Computed values

Cu2AlGeS4 (space group I-42m)
functional: r²SCAN
imaginary part of the interband dielectric function at 3 eV: 1.8
imaginary part of the interband dielectric function at 5 eV: 6.9

Tl5Ce2F12 (space group C2/m)
functional: r²SCAN+U
mean Bader basin volume V_Bader of Tl: 31.5 Å^3
mean Bader basin volume V_Bader of Ce: 15.3 Å^3
mean Bader basin volume V_Bader of F: 15.6 Å^3

Fr2TlGaF6 (space group Fm-3m)
functional: r²SCAN
hull distance: 0.0 meV atom⁻¹
ρ_calc: 7.02 g cm⁻³
E_form (SOC): -2.791 eV/atom

VRu3Si2 (vanadium ruthenium silicide) (space group P4/mmm, no. 123), 99Ru Mössbauer spectrum
functional: r²SCAN
average Mössbauer isomer shift (IS) referenced to ruthenium metal: -0.29 mm/s

RbHgSbSe3 (space group P2_1/c, no. 14)
functional: r²SCAN+rVV10
stiffness coefficient c46: -3.0 GPa

LiSr2Be(B2O5)(BO3) (space group P2_1/c, no. 14)
functional: r²SCAN shifted to the HSE06 gap
threshold energy for direct absorption of 1 per micrometer: 7.28 eV
calculated optical absorption onset relative to Eg: 0.70 eV
threshold energy for direct absorption of 10 per micrometer: 8.39 eV
direct absorption coefficient at 589 nm: 0.00 per μm
limiting efficiency of a 0.5-micrometre-thick solar cell based on the direct absorption spectrum: 0.0 %

Zr5HgIn4 intermetallic (space group P4/mmm, no. 123)
functional: r²SCAN
average Bader charge of Zr: 0.93 e
average Bader charge of Hg: -1.15 e
average Bader charge of In: -0.87 e

MgGaAlTe3Se (space group P1, no. 1)
functional: r²SCAN+rVV10
stiffness coefficient c45: -0.4 GPa
stiffness coefficient c46: -0.1 GPa
stiffness coefficient c56: 0.9 GPa

Ba5Y (space group P4/mmm)
functional: r²SCAN
normalized volume derivative of the magnetic moment, (V/M)(dM/dV): 0.14
hydrostatic bulk modulus: 9.9 GPa

BaCaLaBiO6 (space group P-1, no. 2)
functional: r²SCAN
electron DOS mass mde: 0.67 m₀
effective conduction band density of states (300 K): 1.4e+19 cm⁻³
gap to the next-higher conduction band: 0.08 eV
mh*: 2.6 m₀
DOS effective mass m*_DOS (holes): 3.4 m₀
effective density of states for holes at T = 300 K: 1.6e+20 cm⁻³

Sn3Se3S (space group Cmcm, no. 63)
functional: r²SCAN+rVV10
imaginary part of the interband dielectric function at 0.5 eV: 37
imaginary part of the interband dielectric function at 0.75 eV: 11
imaginary part of the interband dielectric function at 1 eV: 6.7
imaginary part of the interband dielectric function at 1.25 eV: 7.6
imaginary part of the interband dielectric function at 1.5 eV: 5.0
imaginary part of the interband dielectric function at 2 eV: 13

Sc3Ni2Si4 (scandium nickel silicide) (space group C2/m, no. 12)
functional: r²SCAN
σ_abs/V for a small spherical nanoparticle in water at λ = 400–700 nm: 15 μm²/μm³
σ_abs/V for a small spherical nanoparticle in water at λ = 700–1350 nm: 5.7 μm²/μm³

YTiSb (space group P4/nmm)
functional: r²SCAN
Y 4d partial density of states at the Fermi level per eV per Y atom: 0.83
Ti 3d partial density of states at the Fermi level per eV per Ti atom: 0.81
Sb 5s partial density of states at the Fermi level per eV per Sb atom: 0.005
Sb 5p partial density of states at the Fermi level per eV per Sb atom: 0.050

ScAu3 intermetallic (space group Pmmn, no. 59)
functional: r²SCAN
DOS(EF) (with SOC): 0.39 per eV per atom

Sb4S5Cl2 (space group Pnma)
functional: r²SCAN+rVV10
valence-band separation Ev1 − Ev2: 0.00 eV

Ti3PSe3 (space group I4_132, no. 214)
functional: r²SCAN
L* (CIELAB colour): 68
a*: 5
yellowness (b*): 6
chroma C*: 8